Calculated properties

crystal  symmetry  case  theory  computed lowest direct bandgap [eV]
Pb4SnSe5  I4/mmm  +2.4% biaxial strain in the (001) plane  HSE06  0.458